Calculated properties

gallium selenide, 2D sheet, +1% biaxial strain in its plane by PBEsol → average distance from each atom to its closest neighbor 2.461 Å, thickness excluding van der Waals radii 4.775 Å, minimum distance from Ga to its nearest neighbors 2.443 Å, maximum distance from Ga to its first-shell neighbors 2.479 Å
MgCoNi2C in P4/mmm, #123, +4.5% shear strain between [100] and [001] by PBEsol → average distance from each atom to its closest neighbor 2.010 Å, minimum distance from C to its nearest neighbors 1.839 Å, maximum distance from C to its first-shell neighbors 1.897 Å
CdZnS2 in P-4m2, on the lattice of CdZnSe2 by LDA → average distance from each atom to its closest neighbor 2.464 Å, mean bond length between the S site and its 4 nearest neighbours 2.504 Å
TiSnS4, 2D sheet, +1% biaxial strain in its plane by PBE → average distance from each atom to its closest neighbor 2.492 Å, thickness excluding van der Waals radii 2.874 Å, minimum distance from Sn to its nearest neighbors 2.558 Å, maximum distance from Sn to its first-shell neighbors 2.637 Å
rhombohedral perovskite rubidium germanium iodide, -1.5% biaxial strain in the (10-10) plane by PBEsol (remark: doubtful: the k-mesh, or the interpolation on it, may be too coarse) → average distance from each atom to its closest neighbor 3.113 Å, minimum distance from I to its nearest neighbors 2.876 Å, maximum distance from I to its first-shell neighbors 2.913 Å
Al5P4As in Imm2, #44, -3% uniaxial strain along [100], other dimensions held by PBEsol → average distance from each atom to its closest neighbor 2.351 Å, minimum distance from As to its nearest neighbors 2.404 Å, maximum distance from As to its first-shell neighbors 2.432 Å
RuNiCl6, sheet, -0.5% biaxial strain in its plane by PBEsol → average distance from each atom to its closest neighbor 2.273 Å, thickness excluding van der Waals radii 2.540 Å, minimum distance from Cl to its nearest neighbors 2.267 Å, maximum distance from Cl to its first-shell neighbors 2.313 Å
B20 manganese monosilicide in P2_13, #198, -2.4% biaxial strain in the (001) plane, other dimensions held by PBEsol → average distance from each atom to its closest neighbor 2.237 Å, minimum distance from Mn to its nearest neighbors 2.237 Å, maximum distance from Mn to its first-shell neighbors 2.737 Å
HfGeTi2O8 in Pmm2, #25, -3% biaxial strain in the (001) plane, other dimensions held by r2SCAN+rVV10 → average distance from each atom to its closest neighbor 1.860 Å, minimum distance from Ti to its nearest neighbors 1.804 Å, maximum distance from Ti to its first-shell neighbors 1.916 Å
SnGeO4 in F-43m, #216, on the lattice of TiGeO4 by PBE → average distance from each atom to its closest neighbor 1.720 Å, mean bond length between the Sn site and its 4 nearest neighbours 1.868 Å
BaPd2 in Fd-3m, #227, on the lattice of CaPd2 by PBEsol → average distance from each atom to its closest neighbor 2.844 Å, mean bond length between the Ba site and its 16 nearest neighbours 3.189 Å
ZrSnSe4, 2D sheet, -2.4% biaxial strain in its plane by PBEsol → average distance from each atom to its closest neighbor 2.668 Å, thickness excluding van der Waals radii 3.275 Å, minimum distance from Sn to its nearest neighbors 2.677 Å, maximum distance from Sn to its first-shell neighbors 2.753 Å
In2B5AlN8 in P3m1, #156, +2% biaxial strain in the (0001) plane, other dimensions held by PBE → average distance from each atom to its closest neighbor 1.656 Å, minimum distance from N to its nearest neighbors 1.485 Å, maximum distance from N to its first-shell neighbors 1.833 Å
PtCrO2 in R-3m, #166, on the lattice of PtCoO2 by PBEsol → average distance from each atom to its closest neighbor 1.918 Å, mean bond length between the Cr site and its 6 nearest neighbours 1.907 Å
SrSn3O4 in Cm, #8, on the lattice of CdSn3O4 by rev-vdW-DF2 → average distance from each atom to its closest neighbor 2.173 Å, mean bond length between the Sr site and its 4 nearest neighbours 2.402 Å
TiPdSi2 in Pmn21, -4.5% biaxial strain in the (001) plane, other dimensions held by PBE → average distance from each atom to its closest neighbor 2.460 Å, minimum distance from Ti to its nearest neighbors 2.499 Å, maximum distance from Ti to its first-shell neighbors 3.303 Å